We ran PBEsol on Cr replacing vanadium in Ca1 O5 V2 (Pmmn) (1/8 substitution) (remark: not the ground state) and found that its calculated HOMO-LUMO gap is 0.000 eV.

When the (100) surface plane of B1 Cr1 (Cmcm) (4.3 Å slab) is calculated with PBEsol, the D(E) averaged from about 0.2 eV below to about 0.2 eV above EF is 1.073 states/eV per atom.

When Mn replacing Cu in Cu1 O8 W2 Y1 (P2/c) (1/4 substitution) is calculated with r2SCAN, the total spin magnetic moment of the cell is 4 μ_B and the maximum local spin moment is 4.257 μ_B.

When the (11-20) surface of Al5PAsSb3 (R3m) (4.2 Å film) is calculated with HSE06, the calculated direct gap Eg,dir is 2.463 eV.

When Hf1 N2 Zr1 (P-6m2) is calculated with optB88-vdW, the D(E) averaged from about 0.4 eV below to about 0.4 eV above EF is 0.255 states/eV per atom.

When a neutral Sc-site vacancy (next to 3 In, 2 Sc and 3 Te) in In3 Sc10 Te3 (P-62m) (32-atom cell, μi = μi(pure element)) is calculated with HSE06 (remark: doubtful: it includes the strain energy of another functional's geometry), the energy of formation is 1.21 eV.

When Fe1 Hf1 Pd6 (P4/mmm) is calculated with TM, the D(E) averaged from about 0.4 eV below to about 0.4 eV above EF is 0.619 states/eV per atom, the spin polarization near the Fermi level is -22.55 % and the maximum local spin moment is 3.391 μ_B.

We ran r2SCAN+D3(BJ) on Hf2 Se1 Te3 (P-3m1) and found that its volume per atom is 29.5 Å^3/atom.

We ran r2SCAN+rVV10 on the (100) surface plane of As2 Ba1 Mn1 O8 (C2/m) (4.0 Å slab) (remark: not the ground state) and found that its E_vac − E_VBM is 6.53 eV.

When the (10-10) surface plane of Al2 C1 In1 (P63/mmc) (10.8 Å slab) is calculated with HISS, the D(E) averaged from about 0.2 eV below to about 0.2 eV above EF is 0.227 states/eV per atom.

When the (010) surface of MgTiAu4 (Cmmm) (12.9 Å film) is calculated with r2SCAN, the workfunction is 4.94 eV.

We ran HISS on Al1 As1 Zr4 (P4/mcc) and found that its calculated VBM–CBM gap is 0.00 eV.

When Pb substituting for Ga in Li2InGaS4 (I-4) (1 in 4) is calculated with HSE06, the calculated HOMO-LUMO gap is 0.000 eV.

When the (11-20) surface plane of Ba1 Cd1 O1 Po1 (P63mc) (11.1 Å slab) is calculated with MS0 (remark: doubtful: it includes the strain energy of another functional's geometry), the E_surf is 0.30 J/m^2.

We ran MN12-SX on B6 Ta2 W1 (R-3m) and found that its calculated VBM–CBM gap is 0.00 eV.

We ran r2SCAN+SOC on IrPTe (Pca21) (remark: doubtful: it includes the strain energy of another functional's geometry) and found that its formation energy from the elements is -0.56 eV/atom.

When a neutral Ba vacancy (site 1 of 2) in Ba3InSb2O9 (P-3m1) (45-atom cell) is calculated with mBEEF, the D(E) averaged from about 0.4 eV below to about 0.4 eV above EF is 0.033 states/eV per atom.

When a neutral Pd-on-Au antisite in Au1 In4 Pd5 (P4/mmm) (40 atoms/cell) is calculated with r2SCAN+D3(BJ)+SOC, the D(E) averaged from about 0.4 eV below to about 0.4 eV above EF is 0.322 states/eV per atom.

We ran OFR2 on Ge replacing Si (5-fold site) in Ni1 Si3 Sr1 (I4mm) (1/27 substitution) (remark: doubtful: it includes the strain energy of another functional's geometry) and found that its substitution energy is -0.01 eV.

We ran optB88-vdW on neutral interstitial Sn in Ni1 Sn2 (Fm-3m) (24-atom host supercell, Sn-rich regime) (remark: doubtful) and found that its energy of formation is 3.17 eV.

When the (110) surface plane of Ca1 Cu1 La1 Te3 (P21/m) (7.7 Å slab) is calculated with HSEsol, the electron affinity is 3.03 eV.

We ran r2SCAN on a neutral C vacancy in Cr2ZnC (P63/mmc) (32-atom cell) (remark: doubtful) and found that its D(E) averaged from about 0.4 eV below to about 0.4 eV above EF is 0.565 states/eV per atom, its spin polarization near the Fermi level is -9.10 %, its total spin magnetic moment of the cell is 4.387 μ_B and its maximum local spin moment is 2.434 μ_B.

When Be replacing Al in Ta2AlC MAX phase (P63/mmc) (doped with 12.5% beryllium) is calculated with PBEsol, the D(E) averaged from about 0.4 eV below to about 0.4 eV above EF is 0.311 states/eV per atom.

When Hf1 Zr2 (P-62m) is calculated with LAK, the D(E) averaged from about 0.4 eV below to about 0.4 eV above EF is 0.865 states/eV per atom.